LaRu2In2B (P4/mmm) by PET-OMat-S (machine-learned potential) => K0 121 GPa
AgInSn (P4₂/mmc, #131) by PET-MAD-S 1.6 (machine-learned potential) => K0 58 GPa
Ti₆PtGa (Pm3̄, #200) by GGA-PBEsol => K0 146 GPa
In3Ir2Ag (P4/mmm) by HSE => K0 120 GPa
Pb3GeSSe3 (Cm) by GGA-PBEsol => K0 45 GPa
In₄AuCu (I422, #97) by PET-MAD-S 1.6 (machine-learned potential) => K0 61 GPa
TiRhAl (P6₃/mmc, #194) by HSE => K0 176 GPa
LiScTe2 (R-3m) by PET-MAD-S 1.6 (machine-learned potential) => K0 38 GPa
Y3ZrO (Pm-3m) by r²SCAN => K0 77 GPa
CrCuTe4 (P2/m) by GGA-PBEsol => K0 38 GPa
HfPt2Ge3 (Pm) by GGA-PBEsol => K0 106 GPa
YLu₂Cd₃ (P3̄m1, #164) by PET-OMat-S (machine-learned potential) => K0 58 GPa
Ca₂GeSiN₄ (I4̄, #82) by GGA-PBEsol => K0 131 GPa
MgBe₃Se₄ (P4̄3m, #215) by PET-OMAD-S (machine-learned potential) => K0 67 GPa
MgAg₂SiS₄ (I4̄, #82) by PET-OMat-S (machine-learned potential) => K0 57 GPa
BiSb₃P₄O₄ (P1, #1) by MACE-MPA-0+D3(BJ) (machine-learned potential) => K0 34 GPa
B₅N₂P₂As (Cm, #8) by SevenNet-l3i5 (machine-learned potential) (remark: doubtful: it relaxed to a cell whose proportions differ from the given one's by over 8%) => K0 191 GPa
Hf₃S₄Te₂ (P3m1, #156) by rVV10 => K0 34 GPa
Ba₈PdPtP₂ (C2/m, #12) by GGA-PBEsol => K0 14 GPa
Ga₆PNSb₄ (C222, #21) by GGA-PBEsol => K0 65 GPa
Ga3Al4P6As (R3m) by PET-MAD-S 1.6 (machine-learned potential) => K0 77 GPa
ScCuPb (F-43m) by PET-MAD-S 1.6 (machine-learned potential) => K0 78 GPa
RaCd₂As₂ (P3̄m1, #164) by PET-MAD-S 1.6 (machine-learned potential) => K0 45 GPa
TiIn (P4/mmm, #123) by PET-OMAD-S (machine-learned potential) => K0 98 GPa
CaLaPd (Cmcm) by SevenNet-l3i5 (machine-learned potential) => K0 34 GPa
BaNiSn₂ (R3̄m, #166) by GGA-PBEsol => K0 57 GPa
HfTa₃CN₃ (Pm3̄m, #221) by GGA-PBEsol => K0 339 GPa
Ti₃MoCN₃ (R3m, #160) by PET-MAD-S 1.6 (machine-learned potential) => K0 262 GPa
Sr₅MgSe₆ (C2/m, #12) by PET-MAD-S 1.6 (machine-learned potential) => K0 48 GPa
Sr₂AgZn (Amm2, #38) by MACE-MPA-0 (machine-learned potential) => K0 23 GPa
In₄PNSb₂ (Amm2, #38) by PET-MAD-S 1.6 (machine-learned potential) => K0 59 GPa
In₄P₃Sb (I4̄2m, #121) by GGA-PBEsol => K0 60 GPa